At the PBE level, ZrTiSi2 (010) in P2_1/m (3.7 Å thick layer) (remark: doubtful: it includes the strain energy of another functional's geometry) shows a surface energy σ of 1.83 J m⁻².
According to r²SCAN+rVV10+SOC, TiNbB2 (010) in Amm2 (9.8 Å thick layer) (remark: doubtful: it includes the strain energy of another functional's geometry) has a surface energy σ of 3.98 J m⁻².
At the PBEsol level, TiTaRu2 (110) in P4/mmm (6.5 Å thick layer) shows a surface energy σ of 2.59 J m⁻².
At the LAK level, the (001) facet of arsenopyrite (iron sulfarsenide) (10.7 Å thick layer) (remark: doubtful: it includes the strain energy of another functional's geometry) shows a surface energy σ of 1.02 J m⁻².
At the LDA level, the (11-20) surface of B2NP in R3m (10.1 Å film) (remark: doubtful: it includes the strain energy of another functional's geometry) shows a surface energy σ of 0.77 J m⁻².
According to PET-OMat-S (machine-learned potential), the (001) facet of altaite (lead(II) telluride) (9.6 Å thick layer) has a surface energy σ of 0.17 J m⁻².
According to PBEsol, Fe5Co (010) in Cmmm (17.9 Å thick layer) has a surface energy σ of 2.85 J m⁻².
According to PET-OMat-S (machine-learned potential), the (110) surface of L10 NiPt in P4/mmm (9.5 Å film) has a surface energy σ of 2.13 J m⁻².
According to PET-OMat-S (machine-learned potential), the (001) surface of C54 TiGe2 in Fddd (4.4 Å film) has a surface energy σ of 1.20 J m⁻².
According to PBE, the (11-20) surface of Cu2GaAlO4 in P-3m1 (5.9 Å film) has a surface energy σ of 0.94 J m⁻².
At the PBEsol level, the (111) surface of Pd in Fm-3m (8.9 Å film) shows a surface energy σ of 1.71 J m⁻². As measured, Pd (fcc, Fm-3m) has a mean surface energy of 2.1 J/m².
According to PBEsol, cuprite dicopper oxide (111) (7.3 Å thick layer) has a surface energy σ of 0.93 J m⁻².
At the PBEsol level, CuPt-ordered InGaAs2 (11-20) (8.4 Å thick layer) (remark: doubtful: it includes the strain energy of another functional's geometry) shows a surface energy σ of 0.56 J m⁻².
According to r2SCAN, NbNiAl2 (100) in I-4m2 (7.5 Å thick layer) (remark: doubtful: it includes the strain energy of another functional's geometry) has a surface energy σ of 1.92 J m⁻².
According to vdW-DF-C09, HfSnO4 (010) in Pnc2 (7.3 Å thick layer) (remark: doubtful: it includes the strain energy of another functional's geometry) has a surface energy σ of 2.29 J m⁻².
According to r2SCAN, beta-molybdenum monoboride (001) in Cmcm (6.1 Å thick layer) (remark: doubtful: it includes the strain energy of another functional's geometry) has a surface energy σ of 3.55 J m⁻².
At the MEAM (force field) level, w-aluminum nitride (10-10) (8.1 Å thick layer) shows a surface energy σ of 1.61 J m⁻².
At the PBEsol level, wurtzite magnesia (10-10) in P6_3mc (8.6 Å thick layer) shows a surface energy σ of 1.40 J m⁻². As measured, MgO (Fm-3m) has a mean surface energy of 1 J/m² (298 K, in vacuum or inert gas).
At the PBEsol level, NaAuSe (11-20) in P6_3/mmc (4.4 Å thick layer) shows a surface energy σ of 0.33 J m⁻².
At the vdW-DF-C09 level, Cd5S2SeTe2 (11-20) in R3m (4.3 Å thick layer) (remark: doubtful: it includes the strain energy of another functional's geometry) shows a surface energy σ of 0.41 J m⁻².
According to MACE-MPA-0 (machine-learned potential), InScN2 (010) in Cm (8.9 Å thick layer) has a surface energy σ of 1.34 J m⁻².
At the PBEsol level, body-centered cubic tungsten (111) (3.6 Å thick layer) shows a surface energy σ of 3.89 J m⁻². Experiment gives W (Im-3m) a mean surface energy of 2.9 J/m² (crystal-vapour).
At the vdW-DF level, HfZr3N4 (11-20) in P-6m2 (6.3 Å thick layer) (remark: doubtful: it includes the strain energy of another functional's geometry) shows a surface energy σ of 2.53 J m⁻².
According to PBEsol, hexagonal close-packed zirconium (0001) (12.8 Å thick layer) has a surface energy σ of 1.76 J m⁻². Measurements on Zr (α (hcp), P63/mmc) find a mean surface energy of 1.9 J/m².
According to r2SCAN, ZrTiSi4 (010) in Amm2 (9.0 Å thick layer) has a surface energy σ of 2.03 J m⁻².
According to PBE, TiNiSi4 (11-20) in R-3m (7.3 Å thick layer) (remark: doubtful: it includes the strain energy of another functional's geometry) has a surface energy σ of 1.41 J m⁻².
At the PBE level, the (11-20) surface of In2Ga2AlP5 in R3m (8.0 Å film) shows a surface energy σ of 0.62 J m⁻².
At the PET-MAD-S 1.6 (machine-learned potential) level, PtSeTe (11-20) in P3m1 (9.8 Å thick layer) shows a surface energy σ of 0.95 J m⁻².
At the PET-OMAD-S (machine-learned potential) level, MgCd2S3 (010) in Imm2 (18.4 Å thick layer) shows a surface energy σ of 0.44 J m⁻².
At the MACE-MPA-0 (machine-learned potential) level, InGaN2 (110) in I-42d (5.1 Å thick layer) shows a surface energy σ of 1.43 J m⁻².
At the vdW-DF-C09 level, Ta2NbSi6 (001) in C222 (19.8 Å thick layer) (remark: doubtful: it includes the strain energy of another functional's geometry) shows a surface energy σ of 2.88 J m⁻².
At the LDA level, TiMo3C2N2 (11-20) in P-3m1 (7.1 Å thick layer) shows a surface energy σ of 3.50 J m⁻².